Computed values

HSE06 run on monoclinic HfO₂ [No. 14], F–Nb complex (F_O–Nb_Hf), charge +1, spin 1/2, on the O site with 3 Hf at a mean 2.08 Å, about C1 symmetry, nucleus: Hf with 7 O at 2.04 to 2.25 Å, 3.37 Å from the atom with the most spin finished: spin density integrated over the atom's Voronoi cell = 0.002 electrons, N_d↑ − N_d↓ in the atom's PAW sphere = 0.001 electrons